MoSi₂C₃ in Cmc2₁; hybrid DFT (HSE06); calculated band gap: 0.00 eV
Zn₅Hg₂S₇ in I-4m2; DFT (PBEsol); calculated smallest direct gap: 0.754 eV